With PET-OMAD-S (machine-learned potential), we obtain for LaRu in Pm-3m (remark: without LO-TO splitting) a highest-frequency Γ mode without LO–TO splitting of 101 cm⁻¹.

Calculations on rhombohedral GeSb$_2$S$_4$ in R$\bar{3}$m, No. 166 with rVV10 (remark: without LO-TO splitting) yield a highest-frequency Γ mode without LO–TO splitting of 271 cm⁻¹.